First-principles data

Q: What does r²SCAN+rVV10 give for BCl3 adsorption on Ge(100)-2×1 with a single Cl on each atom of every dimer (coverage 0.78 per nm², intact)?
A: The min. nonbonded d(B···Cl), B in adsorbate, Cl in surface is 3.35 Å and the maximum adsorption-induced B–Cl bond length change is 0.004 Å.

Task: estimate the LC-ωPBE-D3(BJ)/SMD//B3LYP-D4 result for the F⁻-mediated aqueous-phase reaction of H2O with the silicon cluster model Si(SiH3)F2-SiH3 that breaks the Si–Si bond (3 further explicit waters, etchant at 1 mol/L, associative path) (remark: this method missed its lab check; the change with temperature is unreliable).
Answer: log10 k (Eyring, per bond, k in s⁻¹, 80 °C, 1 M etchant) 0.4